Simulation summary

| crystal | symmetry | case | functional | remark | result |
|---|---|---|---|---|---|
| CuSn2Sb3 (11-1) | Cc, No. 9 | - | r2SCAN | on the Sb side of (11−1), next to Sb and Sn | r2SCAN E_act for surface dissociation of H2 (gas-phase initial state) 0.64 eV; dissociative chemisorption energy of H2 with fragments on neighbouring sites at the r²SCAN level -0.08 eV; ETS for H2 dissociation in r2SCAN 0.64 eV |
| breithauptite (NiSb) | P63/mmc, No. 194 | (10-10) surface plane | r2SCAN | on (10−10), next to Ni | r2SCAN E_act for surface dissociation of H2 (gas-phase initial state) 0.28 eV; ETS for H2 dissociation in r2SCAN 0.28 eV |
| AgCuZnSnTe4 (112) | I-4, No. 82 | - | r2SCAN | on the Te side of (112), next to Te | r2SCAN E_act for surface dissociation of H2 (gas-phase initial state) 0.63 eV; ETS for H2 dissociation in r2SCAN 0.63 eV |
| LaMg6Ga2 (112) | P4/mmm, No. 123 | - | r2SCAN | on (112), next to La | r2SCAN E_act for surface dissociation of H2 (gas-phase initial state) 0.02 eV; energy barrier for H2 dissociation from the molecularly adsorbed state (r²SCAN) 0.16 eV; ETS for H2 dissociation in r2SCAN 0.02 eV |